formula & space group & case & method & remark & result \\
\hline
(112̄0)-oriented B4 magnesium selenide surface & - & 4.2 Å film & GGA-PBEsol & - & average nearest-neighbor distance 2.504 Å; extent of the slab's atomic coordinates along the surface normal 2.450 Å; minimum distance between any two atoms 2.504 Å \\
ScInN₂ & - & film, in (100) orientation,, about 10 Å thick ({110} on the underlying cubic axes), with Ga for the outermost Sc & GGA-PBEsol & - & average nearest-neighbor distance 2.080 Å; thickness between the outermost atoms 8.317 Å; distance from a substituted site to the nearest host atom in the film 1.864 Å \\
PtSSe & P2₁/m, monoclinic & ultrathin sheet, 2 layers & PBE+D3(BJ) & - & average nearest-neighbor distance 2.434 Å; thickness between the outermost atoms 7.550 Å; mean interlayer d-spacing 4.915 Å \\
omega-Zr & P6/mmm & (0001) surface, 8.3 Å film & GGA-PBEsol & - & average nearest-neighbor distance 2.941 Å; extent of the slab's atomic coordinates along the surface normal 5.838 Å; minimum distance between any two atoms 2.868 Å \\
(100)-oriented HfZrAs₄ surface & Pmn2₁, orthorhombic & 7.3 Å film & GGA-PBEsol & - & average nearest-neighbor distance 2.633 Å; extent of the slab's atomic coordinates along the surface normal 6.166 Å; minimum distance between any two atoms 2.532 Å \\
(010)-oriented RhMnS₄ surface & P2₁/c, monoclinic & 8.2 Å film & GGA-PBEsol & doubtful & average nearest-neighbor distance 2.198 Å; extent of the slab's atomic coordinates along the surface normal 6.742 Å; minimum distance between any two atoms 2.127 Å \\
HfNi & - & film, in (001) orientation,, about 10 Å thick, with Zr for the outermost Hf & GGA-PBE & - & average nearest-neighbor distance 2.596 Å; thickness between the outermost atoms 8.037 Å; distance from a substituted site to the nearest host atom in the film 2.578 Å \\
(001)-oriented epsilon-dititanium nitride surface & P4₂/mnm, tetragonal & 6.1 Å film & GGA-PBE & - & average nearest-neighbor distance 1.982 Å; extent of the slab's atomic coordinates along the surface normal 4.525 Å; minimum distance between any two atoms 1.894 Å \\
(100)-oriented t-hafnium(IV) oxide surface & - & 10.8 Å film & GGA-PBE & - & average nearest-neighbor distance 2.031 Å; extent of the slab's atomic coordinates along the surface normal 9.398 Å; minimum distance between any two atoms 2.005 Å \\
(100)-oriented TaW₂ surface & Fmmm, orthorhombic & 6.4 Å film & GGA-PBEsol & doubtful: the cell's symmetry or starting geometry may have kept it from a lower structure & average nearest-neighbor distance 2.614 Å; extent of the slab's atomic coordinates along the surface normal 4.807 Å; minimum distance between any two atoms 2.578 Å \\
PdPt5Ge3 & Amm2 & (010) surface, 5.8 Å film & GGA-PBEsol & - & average nearest-neighbor distance 2.466 Å; extent of the slab's atomic coordinates along the surface normal 4.068 Å; minimum distance between any two atoms 2.447 Å \\
(101̄0)-oriented NiZnSn₂ surface & P3̄m1, trigonal & 14.4 Å film & GGA-PBEsol & - & average nearest-neighbor distance 2.533 Å; extent of the slab's atomic coordinates along the surface normal 12.99 Å; minimum distance between any two atoms 2.479 Å \\
(110)-oriented chromium tetraboride surface & Immm, orthorhombic & 7.3 Å film & GGA-PBEsol & doubtful & average nearest-neighbor distance 1.769 Å; extent of the slab's atomic coordinates along the surface normal 5.554 Å; minimum distance between any two atoms 1.641 Å \\
(001)-oriented α-moly disilicide surface & I4/mmm, tetragonal & 3.9 Å film & GGA-PBEsol & - & average nearest-neighbor distance 2.483 Å; extent of the slab's atomic coordinates along the surface normal 2.440 Å; minimum distance between any two atoms 2.440 Å \\
beta-Ge3N4 & P63/m & (0001) surface, 4.6 Å film & GGA-PBEsol & - & average nearest-neighbor distance 1.786 Å; extent of the slab's atomic coordinates along the surface normal 3.840 Å; minimum distance between any two atoms 1.729 Å \\
In2Sn & C2/m & (010) surface, 6.7 Å film & GGA-PBEsol & - & average nearest-neighbor distance 3.152 Å; extent of the slab's atomic coordinates along the surface normal 4.975 Å; minimum distance between any two atoms 3.069 Å \\